At the B2GP-PLYP-D3(BJ)//ωB97X-D3(BJ) level, ion-pair production in the gas phase (e + TaHCl → TaCl⁺ + H⁻ + e) (remark: not checked against measurements; a ground state's spin is unsure) shows a 0 K thermochemical limit for the reaction of 9.74 eV.

According to ωB97M-V//ωB97X-D3(BJ), the gas-phase EI fragmentation pathway Hf(NCO)<sub>4</sub> + e⁻ → [Hf(NCO)<sub>3</sub>]⁺ + NCO + 2e⁻ (remark: not checked against measurements) has a 0 K thermochemical limit for the reaction of 12.71 eV.

At the PBE0-D3(BJ)//ωB97X-D3(BJ) level, ion-pair production in the gas phase (e + SnOF<sub>2</sub> → SnOF⁺ + F⁻ + e) (remark: not checked against measurements; a ground state's spin is unsure) shows a 0 K thermochemical limit for the reaction of 10.45 eV.

At the r²SCAN-D4//ωB97X-D3(BJ) level, the gas-phase dissociative electron attachment e⁻ + Sc(vinyl)Cl2 → Sc(vinyl)Cl + Cl⁻ (remark: not checked against measurements) shows a 0 K thermochemical limit for the reaction of 1.77 eV.